Simulation summary

Formula & Space group & Case & Theory & Remark & Result \\
\hline
gaseous GaHI2 & - & name: hydridodiiodogallium & CCSD(T)//ωB97X-D3(BJ) & not checked against measurements & IP_ad 9.30 eV; electron affinity (adiabatic) 1.56 eV \\
Zr2Au & I4/mmm & r2SCAN-relaxed structure & DFT (r2SCAN) & the lattice has imaginary phonons at 295 K in one or more functionals & ballistic conductance per unit area across the (001) plane 0.357 ×10¹⁵ S/m²; ballistic conductance per unit area across the (100) plane 0.388 ×10¹⁵ S/m²; ballistic conductance per unit area across the (110) plane 0.374 ×10¹⁵ S/m²; ballistic conductance per unit area across the (101) plane 0.384 ×10¹⁵ S/m²; ballistic conductance per unit area across the (111) plane 0.375 ×10¹⁵ S/m² \\
amorphous HfO2 surface bearing 6.7 OH groups per nm² & - & tetrakis(tert-butoxo)hafnium adsorbed on a full inhibitor layer of butanethiol (bound by BuSH + OH* → C4H9S* + H2O; 3.3 per nm²), 1.19 nm² supercell, gas pressure 10 Pa & transition-state theory on HSE06-D3(BJ)//r2SCAN+rVV10 & not checked against measurements; crowded by its periodic images; one patch of a glass that a learned potential made; with estimated vibrations & log10 of the equilibrium fractional coverage by the intact molecule at 250 °C, ignoring reactions -7.2 \\
α-cristobalite SiO2(101) with 4.9 F per nm² & - & surface Si atom (bonded to F and 2 O, and to O of the adsorbate; 1.5 Å below the adsorbate-free surface's top heavy atom) beside adsorbed atomic O, coverage 0.61 per nm² & HSE06 ΔSCF on r2SCAN+rVV10 geometries & its lab check passed, but had no case like this; a bond of the surface opens & binding energy Eb of the silicon 2p3/2 level with respect to the vacuum level of the surface without adsorbates (calibrated to one measured line) 110.11 eV; Si 2p3/2 core-level shift with respect to the substrate line 0.26 eV \\
Si0.5Ge0.5(100)-(2×1) with its dimer atoms each bearing one Cl & - & etch step (*Ge)(*Si)SiCl2 + Cl(g) → (*Si)SiCl3 + *Ge• (Cl• breaking the Si-Ge back bond, from the Si side; once the site has reacted with 1 Cl2), surface unit cell of 1.22 nm² & r2SCAN+rVV10 & includes the strain of a crowded layer; its electronic state is in doubt; one random arrangement of the alloy; without the halogen atom's spin-orbit coupling & change in zero-point energy from the separated reactants to the product 0.03 eV \\
gas-phase dissociative electron attachment e⁻ + dmap → (CH3)2NCH2C(O)CH3 + H⁻ & - & parent molecule: 1-dimethylamino-2-propoxyl radical & r2SCAN-D4//ωB97X-D3(BJ) & not checked against measurements & minimum energy thermochemically required for the reaction at 0 K 0.25 eV \\
Si-I & - & substitutional Ni atom, charge +1, spin 1/2, about C3v symmetry, nucleus: Si with 1 Ni at 2.29 Å and 3 Si at 2.35 to 2.39 Å, 2.29 Å from the atom with the most spin, mean of 3 alike & PBEsol on HSE06 geometries & sensitive to the k-mesh & net spin within the atom's Voronoi cell 0.034 electrons \\
180-degree domain wall lying in (010) in ferroelectric Pca21 Hf0.75Zr0.25O2 & - & with the tetragonal pattern reversed and the polar layers in register, which is locally Pbca, cations ordered with one Zr in each 12-atom cell & r2SCAN+rVV10 & not checked against measurements & domain wall energy per unit area -34.4 mJ/m²; wall-migration energy barrier for a single step of the entire wall, with O moving across the cation plane 238.8 mJ/m²; field that removes the barrier for the whole wall to move at 0 K (with oxygen crossing the cation plane) 13 MV/cm; ΔP across the wall, with O crossing the cation plane 135.1 μC/cm2; lattice expansion perpendicular to the wall plane -3 pm \\
the aqueous cleavage of the Si-Si bond of SiH2(OH)-SiH3 (a cluster model of silicon) by OH⁻ & - & 3 further explicit waters, etchant at 1 mol/L, associative path & DLPNO-CCSD(T)/CBS//B3LYP-D4 plus ωB97M-V/SMD solvation & this method missed its lab check & ΔG‡(25 °C, largest rise from reactants or any earlier minimum) 58.5 kJ mol⁻¹; log10 of the Eyring rate constant per bond (s⁻¹) at 25 °C and 1 M etchant 2.5 \\
bare RuAl (110) substrate & - & surface Ru atom (bonded to 6 Al and 4 Ru, and to 2 C of the adsorbate; 0.2 Å above the adsorbate-free surface's top heavy atom) beside intact adsorbed W(CO)6, adsorbed at a surface density of 1.00 × 10¹⁴ per cm² & r2SCAN+rVV10 & at best metastable, as a reacted form is lower & shortest Ru-Al bond distance 2.60 Å; distance from Ru to its farthest bonded Al neighbor 2.78 Å; minimum bond distance r_min(Ru–Ru) 2.93 Å; largest bond length d(Ru–Ru) 3.14 Å; distance from Ru to the nearest C atom of the adsorbate 2.01 Å; longest Ru–C bond length to the adsorbate 2.30 Å \\
elementary step CpAl(N(CH3)2)2* → CpAl(N(CH3)2)* + N(CH3)2* over Al3Sc(111) with mixed Al/Sc termination & - & - & harmonic transition-state theory on optB88-vdW//rev-vdW-DF2 & the same calculation in rev-vdW-DF2 missed its lab check on barriers & 200 °C forward rate constant, log10(k/s⁻¹) 7.0; 300 °C forward rate constant, log10(k/s⁻¹) 8.1; 400 °C forward rate constant, log10(k/s⁻¹) 8.9; log10 kb (s⁻¹ per site, unit coverages) at 300 °C 6.3; log10 γ at 300 °C, γ = reaction probability per gas-surface collision 0.0 \\
3C-SiC & F-43m & Fe atom occupying a Si lattice site, q = -1, S = 5/2, without phonon–carrier scattering, n_def = 1×10²⁰ cm⁻³ & PBEsol (partly with r2SCAN force constants) + T-matrix and Boltzmann transport & the same calculation in r2SCAN missed its lab check on dopants that give free carriers; the defect's scattering is probably a little low; leaves out scattering by the defect's spin or reorientation; may not be converged in the phonon mesh & lattice thermal conductivity at 300 K with a boundary scattering length of 20 nm 29.3 W m-1 K-1; lattice thermal conductivity at 300 K with a boundary scattering length of 100 nm 64.3 W m-1 K-1; lattice thermal conductivity at 300 K with a boundary scattering length of 1000 nm 117 W m-1 K-1 \\
aqueous oxidation of the Si-C bond of Si(OSiH3)3-CH3 (a cluster model of a low-k organosilicate) by peracetic acid & - & with 3 extra water molecules treated explicitly, 1 mol L⁻¹ etchant, oxidation via a multistep mechanism & r2SCAN-D4/SMD//B3LYP-D4 & this method missed its lab check & ΔG‡(25 °C, largest rise from reactants or any earlier minimum) 107.8 kJ mol⁻¹; log10 of the Eyring rate constant per bond (s⁻¹) at 25 °C and 1 M etchant -6.1 \\
uncovered (111) face of rhodium & - & Cl atom (bonded to Nb) of intact adsorbed NbCl5, adsorbed at a surface density of 1.01 × 10¹⁴ per cm² & r2SCAN ΔSCF on r2SCAN+rVV10 geometries & not checked against measurements; at best metastable, as a reacted form is lower & initial-state part of the Cl 2p3/2 shift (relative to Cl bonded to Nb in gaseous NbCl5, 2.27 Å from its heavy neighbour, after adding the adsorbate-free surface's work function) -1.53 eV \\
NH2 adspecies on the Si termination of NbSi2(10-12) & - & - & rev-vdW-DF2 & - & shortest N–Si bond length between adsorbate and surface 1.81 Å; shortest N–Nb bond length between adsorbate and surface 2.32 Å; r(N–H) within the adsorbate 1.02 Å \\
O-terminated TiN(111) (1 ML of O on the sites of the next N layer, with H on one third of the O atoms) & - & F atom (bonded to Hf) of intact adsorbed HfF4, adsorbed at a surface density of 1.08 × 10¹⁴ per cm² & r2SCAN on r2SCAN+rVV10 geometries & an idealized termination; the hole is probably overscreened in this small cell; a charge-transfer final state, so the main line may lie higher & Bader atomic charge q(F) in the core-hole final state, hole charge counted 0.02 e; increase in the adsorbate's Bader electron population with the core hole (an overestimate of the charge transfer) 0.50 \\
gaseous SiCl3(NEt2) & - & name: trichloro(diethylamino)silane & r2SCAN-D4//ωB97X-D3(BJ) & not checked against measurements & IP_vert 8.56 eV; IP_ad 8.08 eV; electron affinity (adiabatic) 0.37 eV; VDE (anion) 2.37 eV \\
gas-phase ligand-exchange intermediate (reactants TiCl4 + Al(C2H5)3, products Ti(C2H5)Cl3 + Al(C2H5)2Cl) & - & singlet, both breaking and forming bonds present & ωB97X-D3(BJ) & - & entropy relative to the separated reactants at 298 K and 1 bar -196.8 J/(mol K); bond length d_Ti–Al of the additional bond between the two reacting species 2.61 Å; order of the additional titanium-aluminum bond between the two reacting species from Mayer analysis 0.23; bond length d_Ti–C of the additional bond between the two reacting species 2.47 Å; order of the additional titanium-carbon bond between the two reacting species from Mayer analysis 0.46; Hirshfeld group charge Q of the atoms originating from the first reactant -0.17 e \\
F-substituted β-Ga2O3 (C2/m, F on O sites, F/(F+O) = 5.56 at.%, 3.2×10²¹ cm⁻³) & - & periodic array of neutral dopants, site beside 3 Ga (1 of them tetrahedral), at the undoped r2SCAN lattice, site symmetry m & DFT (r2SCAN) & the same calculation in HSE06 missed its lab check; another form is close in energy, and other methods may prefer it & [m_opt(SOC) − m_opt(no SOC)]/m_opt(no SOC) for the rigid-band pristine host with the same number of electrons 0.0 % \\
melt-quenched amorphous InGaZnO4 (quench rate 3 K/ps) & - & O atom (bonded to 1 In and 2 Ga; 2.68 Å from the defect) at interstitial H (charge -1; as H on metal; nearest metals In at 1.8 Å, Ga at 1.9 Å, Ga at 2.5 Å, Ga at 2.8 Å and In at 3.8 Å) & LAK on r2SCAN geometries & such values missed their lab check; a learned potential made the glass; usually not the lowest form at this charge; includes a lasting rearrangement of the glass & ¹⁷O NMR quadrupolar coupling parameter C_Q 4.83 MHz \\
amorphous In-Ga-Zn oxide (In:Ga:Zn = 3:1:2) & - & O atom (bonded to 4 In; 2.69 Å from the defect) at interstitial H (charge -1; as a hydroxyl; nearest metals Zn at 2.4 Å, Zn at 2.4 Å, In at 2.6 Å, In at 2.7 Å and In at 2.9 Å) & HSE06 on r2SCAN geometries & such values missed their lab check; a learned potential made the glass; the structure isn't a minimum in HSE06; it may ionize in a larger cell; metals trap two of the electrons, and in HSE06 such forms are almost never as stable as charge +1; includes a lasting rearrangement of the glass & ¹⁷O NMR quadrupolar coupling parameter C_Q 3.01 MHz \\
gaseous GeCl3(O2CH) & - & name: trichloro(formato)germane & ωB97X-D3(BJ) & - & maximum Cl-Ge-O angle 154 °; O–Ge–O valence angle 52 ° \\
surface-fluorinated rutile-type SnO2(110) with an areal F density of 9.3 nm⁻² & - & reaction Sn(acac)3* + F* + Sn(acac)2(g) → Sn(acac)4* + SnF(acac)(g) at a top Sn atom (originally bonded to 5 O and 1 F), surface unit cell of 1.29 nm² & HSE06-D3(BJ)//r2SCAN+rVV10 & not checked against measurements; a state may be metastable; crowded by its periodic images; sensitive to the slab's thickness & reaction energy of the ligand uptake step 1.01 eV \\
bare Cu(111) & - & reaction Hf(NMe2)4 → C8H23HfN4* + H* (by C-H scission; Hf(NMe2)4 = tetrakis(dimethylamido)hafnium) at a full inhibitor layer of butyl(dimethylamino)dimethylsilane (bound by SiMe2(nBu)(NMe2) → SiC8H20N* + ½ H2; 1.3 per nm²), less one molecule per cell,, 1.48 nm² cell & optB88-vdW//r2SCAN+rVV10 & not checked against measurements; no path to this product was searched & ΔE_rxn (separated reactants → adsorbed products) -0.77 eV \\
amorphous In-Ga-Zn-O (In:Ga:Zn = 2:1:2) & - & O atom (bonded to 1 In and 2 Ga at 1.84 to 2.38 Å), defect-free quenched configuration #4 & LAK on r2SCAN geometries & such values missed their lab check; a learned potential made the glass & ¹⁷O NMR quadrupolar coupling parameter C_Q 2.92 MHz \\
single In atom on free-standing graphene with an O-doped divacancy (4 rim C atoms replaced by O) & - & - & RPBE on r2SCAN+rVV10 geometries & the same calculation in r2SCAN+rVV10 missed its lab check & depth of the deepest binding site below the free-atom energy (positive if bound) 0.38 eV; transition-state energy relative to the isolated atom, for passage through the sheet 2.52 eV; energy at the most stable site relative to an adatom on the pristine sheet -0.01 eV; energy at the top of the pass-through path measured from the adatom state on the pristine monolayer 2.89 eV \\
amorphous gallium zinc oxide with an atomic Ga:Zn ratio of 1:1 & - & O atom (bonded to 2 Ga and 2 Zn; 3.13 Å from the defect) at an O vacancy holding one H (charge +1; as H on metal; the missing O was bonded to 2 Ga and 2 Zn; nearest metals Zn at 1.8 Å, Zn at 2.0 Å, Ga at 2.5 Å, Zn at 3.0 Å and Ga at 3.0 Å) & HSE06 on r2SCAN geometries & such values missed their lab check; a learned potential made the glass; the sign means little, as η is near 1 & ¹⁷O NMR quadrupolar coupling parameter C_Q 2.89 MHz \\
Sn on S's site in free-standing monolayer 1T-HfS2 & - & - & r2SCAN+rVV10 with spin–orbit coupling & such values missed their lab check & ε(-1/-2) − Ev 2.15 eV; Ec − ε(-1/-2) -0.59 eV; vacuum-aligned ε(-1/-2) -4.49 eV \\
loss of the cyclic CCHCHCHCH ligand from adsorbed Ni(cyclo-CCHCHCHCH) to the Ni(111) surface, leaving Ni* & - & - & harmonic transition-state theory on r2SCAN+rVV10//rev-vdW-DF2 & the same calculation in rev-vdW-DF2 missed its lab check on barriers; the saddle has no imaginary mode on a rigid slab & 200 °C forward rate constant, log10(k/s⁻¹) 4.3; 300 °C forward rate constant, log10(k/s⁻¹) 5.7; 400 °C forward rate constant, log10(k/s⁻¹) 6.8; log10 kb (s⁻¹ per site, unit coverages) at 300 °C 12.9 \\
glassy Ga2O3 & - & Ga atom (neighbours O at 1.76, 1.85 and 1.90 Å; H at 1.56 Å; nearest metal Ga at 3.09 Å; 1.56 Å from the defect) at an O vacancy holding one H (charge +1; as H on metal; the missing O was bonded to 4 Ga; nearest metals Ga at 1.8 Å, Ga at 2.1 Å, Ga at 2.2 Å, Ga at 2.3 Å and Ga at 3.4 Å) & LAK ΔSCF on r2SCAN geometries & not checked against measurements; a learned potential made the glass; without the cell's charged background, about 0.2 eV higher per unit of positive charge & EB(Ga 2p) − ⟨EB(Ga 2p, defect-free film)⟩ -0.03 eV \\
phosphosilicate glass with one P to eight Si (modelled as Si32P4O74) & - & reaction Si-O + HBr → Si-Br + H-O of one molecule with one Si-O bond, at one 1.62 Å bond picked as typical, with the attacked Si bonded to 4 O, and the leaving O to 2 Si at an angle of 148° to the bond, before the molecule comes & r2SCAN+rVV10 & the glass is a bond-switching model & attacked-Si Bader charge 3.28 e; leaving O Bader charge -1.64 e \\
LuRu & Pm-3m & - & TASK & not checked against measurements & spin-summed Fermi surface area 43.5 Å⁻²; average Fermi velocity 8.32 ×10⁵ m/s; density of states at the Fermi level 0.707 states/(eV atom) \\